HSE06 on r2SCAN geometries gives a Zn atom (bonded to 5 O at 1.94 to 2.16 Å) in non-crystalline InGaZnO4 (defect-free, quenched sample 2) (remark: such values missed their lab check; a learned potential made the glass) a ⁶⁷Zn quadrupole coupling C_Q (eQV_zz/h) of -20.7 MHz.